First-principles data

Within rev-vdW-DF2, SiH2OC(CH3)(CHC(CH3)(O)) adsorbed on Co/Si-terminated CoSi2(110) is found to have a d(C_ads–Co_surf), shortest of 2.09 Å, a d(O_ads–Si_surf), shortest of 1.72 Å, a d(C_ads–Si_surf), shortest of 1.94 Å, a d(Si_ads–Co_surf), shortest of 2.23 Å, a nearest-neighbor distance from adsorbate Si to surface Si of 2.36 Å and a d(H_ads–Co_surf), shortest of 1.61 Å.

Within r2SCAN+rVV10, a vacuum-separated ZrO2 (001) slab containing 6 cation planes and constructed from the non-centrosymmetric orthorhombic structure (space group Pca2_1) (ε_biaxial = +1.5%, bare slab, polar axis ∥ [001], +/− faces defined by as-cut P) (remark: not checked against measurements; the film left that phase as it relaxed, and what it became depends on the search; the k-mesh can miss a band edge) is found to have an ionisation potential at the positive polar surface of 7.59 eV, a VBM depth below the vacuum level of the negative polar face of 7.60 eV, an electron affinity of the positive polar surface of 3.57 eV, an electron affinity (EA) on the face with negative polarisation charge of 3.57 eV and a calculated E_g (counting any surface states) of 4.02 eV.

an O dangling bond (backed by one Hf) with F in place of the O near the interface of amorphous HfO2 on monolayer WS2 (2.0 Å into the amorphous HfO2 from interface 1) was studied in HISS (remark: one site in one model; not checked against measurements), where its passivation reaction energy (negative if exothermic) exchanging atoms with F2 molecules and O2 molecules (Fermi level at mid-gap of monolayer WS2) equals -3.39 eV.

the surface reaction NbCl5(ads) + SiCl3(ads) → NbCl4(ads) + SiCl4(ads) on Si-terminated NbSi2(10-12) was studied in rev-vdW-DF2 (remark: this method missed its lab check; the surface itself rearranges; a much lower path may exist; further bonds break past the saddle), where its activation energy E_a (reference: reactants adsorbed separately) equals 1.33 eV.

Within r2SCAN+rVV10, CF bound to hydroxylated α-Al2O3(0001), areal density of bridging OH 15.3/nm² (adsorbed as the whole molecule, 0.73 per square nanometre) (remark: not checked against measurements) is found to have an E_ad (negative values indicate attraction to the surface) of -1.12 eV.

the gas-phase dissociation EtPO3H2 → PO(OH)2 + C2H5 (parent molecule: ethylphosphonic acid) was studied in B2GP-PLYP-D3(BJ)//ωB97X-D3(BJ) (remark: not checked against measurements), where its bond dissociation energy at 0 K equals 3.79 eV.

Al in fcc Rh at the Σ = 11 symmetric tilt boundary, GB plane (113), rotation axis [1-10] (substitutional at a Rh site 2.3 Å from the GB plane, one solute per 0.84 nm²) was studied in DFT-r2SCAN (remark: this method missed its lab check), where its segregation energy ΔE_seg from a bulk Rh substitutional site (negative if bound) equals 0.06 eV.

the gas-phase reaction SeCl2 + NH3 → SeCl(NH2) + HCl was studied in CCSD(T)//PBE0-D3(BJ) (remark: not checked against measurements), where its reaction enthalpy ΔH_r at T = 298 K equals -0.5 kJ mol⁻¹.

Within optB88-vdW//rev-vdW-DF2, carbon adatom on the (111) surface of molybdenum (remark: the same calculation in rev-vdW-DF2 missed its lab check) is found to have an energy of formation from CH4(g) and H2(g) of 1.20 eV.

Within r2SCAN on r2SCAN+rVV10 geometries, Ca in place of Li at the 180° domain wall on (11-20) in R3c LiNbO3 (the Y wall, charge +1, defect at (0.25, 0.25, 0.25) of the non-polar parent's rhombohedral cell, one defect per 82 Å² of wall) (remark: not checked against measurements) is found to have a ΔE‡ for motion of the undefected domain wall, same area of wall of 0.214 eV.

Within r2SCAN+rVV10, the reaction Ru(tmm)(CO)3 → Ru(tmm)(CO)2* + CO (Ru(tmm)(CO)3 = tricarbonyl(trimethylenemethane)ruthenium) at a full inhibitor layer of benzotriazole (bound by benzotriazole + NH2* → C6H4N3* + NH3; 3.4 per nm²), less one molecule per cell, on amorphous Si3N4 with 4.3 NH2 and 4.3 NH per nm² (1.16 nm² cell) (remark: not checked against measurements; an unconfirmed saddle; its edge-sharing tetrahedra may be unusually reactive; one patch of a glass that a learned potential made; the slab has a lower form) is found to have an E_TS relative to the separated reactants of 1.18 eV, an E_a from the adsorbed state of 1.92 eV and a shift of the transition-state energy by the inhibitor, inhibited less uninhibited surface, each at its best site of 0.26 eV.

the C11b MoSi2(110) / 1 atomic plane of rock-salt TiN(001) / C11b MoSi2(110) junction (listed from the bottom up, matched at 6:12:6 surface cells, strained by up to 2.5%, each crystal's close-packed rows turned from the last one's by 3° then 3°) was studied in LAK + Landauer transport (remark: the same calculation in r2SCAN missed its lab check on sharp joins of pure metals; an idealized interface; a layer is distorted or partly rebuilt; sensitive to the cell, as the crystal has few channels), where its area-specific resistance equals 17.8 fΩ m², its mean electron reflectance equals 65.0 % and its Landauer conductance per unit cross-sectional area equals 0.03640 ×10¹⁵ S/m².

Within r2SCAN+rVV10, the reaction CF3C2H4SH → C3H4F3S* + H* (by C-H scission) on bare Ru(0001) (1.01 nm² cell) is found to have a d_TS(C–H) of the bond cleaved in the reaction of 1.44 Å and a lower bound on the imaginary frequency along the reaction coordinate at the transition state of 909 1/cm.

The 90 O atoms in a-InGaZnO (In:Ga:Zn = 2:1:3) (pristine structure from quench run 2) was studied in DFT-r2SCAN (remark: not checked against measurements; a learned potential made the glass), where its initial-state ΔBE(O 1s), avg. of the 3 atoms bonded to 1 Ga + 2 Zn vs. avg. of all O equals -0.21 eV, its initial-state ΔBE(O 1s), avg. of the 3 atoms bonded to 1 Ga + 3 Zn vs. avg. of all O equals 0.18 eV, its initial-state ΔBE(O 1s), avg. of the 10 atoms bonded to 2 In + 1 Ga vs. avg. of all O equals -0.07 eV, its average initial-state O 1s binding energy shift of the 6 atoms coordinated by 2 In, 1 Ga and 1 Zn relative to the overall O average equals 0.21 eV, its initial-state ΔBE(O 1s), avg. of the 3 atoms bonded to 2 In + 1 Zn vs. avg. of all O equals -0.40 eV and its initial-state ΔBE(O 1s), avg. of the 14 atoms bonded to 2 In + 2 Zn vs. avg. of all O equals -0.08 eV.

Within one-shot HSE06 on r2SCAN+rVV10 orbitals and geometries, a (110) slab in vacuum with 10 cation layers cleaved from bulk rock-salt AlN (space group Fm-3m) (without adsorbed species) (remark: not checked against measurements) is found to have a γ_surf (mean of both faces) of 3.53 J m⁻², a ΔE vs. bulk WZ (P63mc) of 820.1 meV per cation and an energy of the crystal that it was cut from relative to the bulk wurtzite (P63mc) phase of 314.4 meV per cation.

Within r2SCAN+rVV10, the reaction [C2H5O]* + MoO2Cl2 → Cl* + [C2H5O]MoO2Cl at a full inhibitor layer of ethanol (bound by EtOH + OH* → C2H5O* + H2O; 3.4 per nm²), less one molecule per cell, on amorphous WO3 with 4.1 OH per nm² (a model of tungsten's native oxide) (1.46 nm² cell) (remark: not checked against measurements; one patch of a glass that a learned potential made) is found to have a ΔE_rxn (separated reactants → adsorbed products) of -0.50 eV and a reaction energy between isolated reactants and isolated products of 0.36 eV.

Within DFT-r2SCAN, an O atom (bonded to 3 In; 3.00 Å from the defect) at an O vacancy (charge 0; the missing O was bonded to 3 In; nearest metals In at 1.8 Å, In at 2.3 Å, In at 2.3 Å, In at 3.1 Å and In at 3.6 Å) in amorphous In-Ga-Zn oxide (In:Ga:Zn = 10:1:1) (remark: not checked against measurements; a learned potential made the glass; it may ionize in a larger cell; with the core hole its sign may differ) is found to have an initial-state chemical shift of the O 1s binding energy from its mean in the defect-free film of -0.08 eV and an initial-state chemical shift of the O 1s XPS binding energy from the same atom's defect-free value of 0.14 eV.

Within HSE06 (partly with r2SCAN force constants) + T-matrix and Boltzmann transport, nitrogen at a substitutional site (N_C) in C (Fd-3m, #227) (N_defect = 1e20 cm^-3, charge state +1, free-carrier scattering omitted) (remark: the same calculation in r2SCAN missed its lab check on dopants that give free carriers) is found to have a mode-averaged phonon-defect scattering rate at ν = 4 THz of 0.0045 ns⁻¹, a mode-averaged phonon-defect scattering rate at ν = 6 THz of 0.024 ns⁻¹, a mode-averaged phonon-defect scattering rate at ν = 8 THz of 0.082 ns⁻¹, a mode-averaged phonon-defect scattering rate at ν = 12 THz of 0.48 ns⁻¹, a mode-averaged phonon-defect scattering rate at ν = 16 THz of 2.4 ns⁻¹ and a mode-averaged phonon-defect scattering rate at ν = 24 THz of 12 ns⁻¹.

The ligand transfer O* + CCl4 → O-CCl3* + Cl*, which hands Cl to a top Si atom (originally bonded to 4 O) on amorphous SiO2 with 1.4 free OH per nm² (1.45 nm² cell) was studied in HSE06-D3(BJ)//r2SCAN+rVV10 with a ωB97M-V cluster correction (remark: not checked against measurements; one patch of a glass that a learned potential made; the saddle may be that of another motion; the site is in a strained three-membered ring; the surface is metastable, as it has a lower form), where its intrinsic activation energy (relative to the adsorbed reactant) equals 2.54 eV, its transition state energy with respect to the separated reactants equals 1.93 eV, its activation energy of the reverse reaction equals 3.66 eV and its overall energy barrier (largest energy rise from any state to any later state) equals 2.54 eV.

Within transition-state theory on RPBE//r2SCAN+rVV10, the reaction O-H* + AlMe2Cl → O-AlMeCl* + CH4 (first ligand exchange) on hydroxylated monoclinic HfO2(001), with 7.6 bridging OH per nm² (1.06 nm² cell) (remark: r2SCAN+rVV10 missed its lab check on barriers) is found to have a log10(k/s⁻¹) from the adsorbed state at 100 °C of 7.9, a log10(k/s⁻¹) from the adsorbed state at 200 °C of 8.9, a log10(k/s⁻¹) from the adsorbed state at 300 °C of 9.6 and a log10(k/s⁻¹) from the adsorbed state at 400 °C of 10.0.

The reaction [C6H6N]* + MoCl5 → Cl* + [C6H6N]MoCl4 at a full inhibitor layer of aniline (bound by aniline + OH* → C6H6N* + H2O; 4.2 per nm²), less one molecule per cell, on Cu2O(100) with 5.6 bridging OH per nm² (a model of copper's native oxide) (1.43 nm² cell) was studied in HSE06-D3(BJ)//r2SCAN+rVV10 (remark: not checked against measurements; a structure isn't fully relaxed; from a constrained structure, not a true saddle; its electronic state is in doubt), where its E_TS relative to the separated reactants equals -0.05 eV.

Within PBEsol ΔSCF on r2SCAN+rVV10 geometries, an F atom (bonded to C, and to Ti of the surface) of intact adsorbed CHF3 on pristine (001) facet of C54-type TiSi2 (coverage 0.64 × 10¹⁴ cm⁻²) (remark: not checked against measurements; the thin slab distorts; the surface is metastable, as it has a lower form) is found to have a chemical shift of the fluorine 1s binding energy relative to fluorine bonded to carbon in CHF3 vapour, corrected by adding the work function of the adsorbate-free surface of -2.05 eV.

one N atom replacing one O atom in a-InGaZnO4 at a reduced density of 5.53 g/cm³ (O site, original bond lengths 1.85 Å (Ga), 1.87 Å (Zn), 1.97 Å (Zn), Fermi energy at the CBM, relative to ½N2 and ½O2) was studied in DFT-HSE06 (remark: a learned potential made the glass; not checked against measurements, and a related check on crystals missed; a single hole may be bound too weakly; one site in one model), where its charged-state formation energy (q = 0) equals 4.37 eV.

Within r2SCAN + Landauer transport, the bcc W(110) / one sheet of 2H-MoS2 / bcc W(110) junction (layers listed bottom up, coincidence at 6:5:6 surface cells, strain ≤ 1.2%, successive twists 19° then 19° between close-packed directions, zigzag direction for the 2D sheet) (remark: this method missed its lab check on sharp joins of pure metals; an idealized interface) is found to have an area-specific resistance of 3.28 fΩ m², a mean electron reflectance of 72.7 % and a Landauer conductance per unit cross-sectional area of 0.2219 ×10¹⁵ S/m².